## CF<sub>3</sub>⁺ + CF<sub>3</sub>CO + 2e⁻ fragmentation channel of gas-phase (CF<sub>3</sub>)<sub>2</sub>CO under electron impact, parent molecule: hexafluoroacetone
CCSD(T)//ωB97X-D3(BJ) results
thermochemical threshold energy at 0 K: 12.57 eV

## the gas-phase dissociative ionization e⁻ + CF3CF=CHF → CF3CFCF⁺ (rearranged) + H + 2 e⁻, parent molecule: (Z)-1,2,3,3,3-pentafluoropropene
PBE0-D3(BJ)//ωB97X-D3(BJ) results
thermochemical threshold energy at 0 K: 12.09 eV

## IrO + I⁺ + 2e⁻ channel in the electron ionization of gas-phase IrOI
PBE0-D3(BJ)//ωB97X-D3(BJ) results
remark: not checked against measurements; includes a large, rough spin-orbit shift; a ground state's spin is unsure
thermochemical threshold energy at 0 K: 13.17 eV

## gas-phase dissociative electron attachment e⁻ + CuH(dmap) → CuH + dmap⁻, dmap: 1-dimethylamino-2-propoxo
ωB97M-V//ωB97X-D3(BJ) results
remark: not checked against measurements
thermochemical threshold energy at 0 K: 0.86 eV

## gas-phase dissociative ionization e⁻ + AlMe2Cl → AlMe2 + Cl⁺ + 2 e⁻
B2GP-PLYP-D3(BJ)//ωB97X-D3(BJ) results
remark: not checked against measurements
thermochemical threshold energy at 0 K: 18.11 eV

## O⁻ + AsCl⁺ ion-pair channel of gas-phase AsOCl under electron impact
ωB97M-V//ωB97X-D3(BJ) results
remark: not checked against measurements
thermochemical threshold energy at 0 K: 12.52 eV

## electron-impact cracking of WOCl<sub>4</sub>(AsH<sub>3</sub>) gas to WOCl<sub>4</sub>⁺ + AsH<sub>3</sub> + 2e⁻
r2SCAN-D4//ωB97X-D3(BJ) results
remark: not checked against measurements
thermochemical threshold energy at 0 K: 10.48 eV

## the gas-phase dissociative electron attachment e⁻ + SiH2BrI → SiH2Br + I⁻
PBE0-D3(BJ)//ωB97X-D3(BJ) results
remark: not checked against measurements
thermochemical threshold energy at 0 K: 0.13 eV